PBE+rVV10L run on Cu2As2S3TeSe2 (Cm) (remark: doubtful: it includes the strain energy of another functional's geometry) finished: E_f = -0.01 eV/atom